crystal	symmetry	case	method	remark	bond length d of the most stretched Re–Re pair at a tensile strain of 0% [Å]	bond length d of the most stretched Re–Re pair at a tensile strain of 1% [Å]	bond length d of the most stretched Re–Re pair at a tensile strain of 2.5% [Å]	bond length d of the most stretched Re–Re pair at a tensile strain of 5% [Å]	bond length d of the most stretched Re–Re pair at a tensile strain of 7.5% [Å]	bond length d of the most stretched Re–Re pair at a tensile strain of 10% [Å]
hexagonal rhenium (Re)	P63/mmc, no. 194	under [0001] uniaxial tensile stress	DFT-r2SCAN	in r2SCAN the structure is unstable, or nearly so, even before it's strained	2.740	2.756	2.781	2.823	2.866	2.909